First-principles data

crystal  symmetry  system  theory  remark  highest zone-center phonon frequency [cm-1]
InAl2P2As  P3m1  -  DFT-PBEsol  without LO-TO splitting  429
AlInSbBi  Pmm2  -2.4% biaxial strain in the (010) plane, other dimensions held  DFT-r2SCAN  without LO-TO splitting  311